Q: What does SCAN give for ordered Al0.75Ga0.25As [Pm-3m] (remark: doubtful)?
A: The energy of mixing ΔE_mix (reference states: AlAs and GaAs, both in space group Fm-3m) is -0.145 meV/atom.